Calculated properties

Formula & Space group & System & Functional & min. optical phonon freq. at Γ (imag. as negative) [cm^-1] \\
\hline
trigonal Pb$_6$O & No. 163 & - & MACE-MPA-0 (machine-learned potential) & -96.22 \\
Y3Sc2N5 & R-3m & - & DFT-PBEsol & 97.04 \\
W2MoSi6 & C222 & +3% biaxial strain in the (001) plane, other dimensions held & DFT-PBEsol & 142.2 \\
monoclinic Zr$_2$Ti$_2$CoPt & No. 12 & - & EAM (force field) & 32.85 \\
hexagonal K$_2$CdZnAs$_2$ & No. 187 & - & DFT (LDA) & 13.22 \\
orthorhombic ZrHf$_3$Si$_4$ & No. 47 & - & PET-OMat-S (machine-learned potential) & -47.91 \\
trigonal CdHgSe$_2$ & No. 156 & - & PET-MAD-S 1.6 (machine-learned potential) & 30.20 \\
beta-Ti3Au & Pm-3n & - & PET-MAD-S 1.6 (machine-learned potential) & 101.0 \\
tetragonal HgZn$_2$SeTe$_2$ & No. 119 & - & Stillinger-Weber (force field) & 58.96 \\
cubic TiMoRe$_2$ & No. 225 & - & DFT-PBE & 174.4 \\
orthorhombic ScInS$_2$Te & No. 44 & - & DFT-PBE & 24.36 \\
NaAg2 & Fd-3m & - & DFT-r2SCAN & 59.18 \\